Within r2SCAN, Si5C3SnGe (Cm, #8) (remark: doubtful: the cell and its end members may not have kept one structure) is found to have a ΔE_mix vs. Imm2 Si5C3Ge2 and Imm2 Si5C3Sn2 of 20.67 meV per atom.